Computed values

Zn diffusion within the Σ5 symmetric tilt grain boundary with (310) boundary plane and [001] tilt axis in fcc Cu by r2SCAN meta-GGA (remark: this method missed its lab check) → segregation energy relative to the most stable site in bulk Cu (negative = favourable) -0.18 eV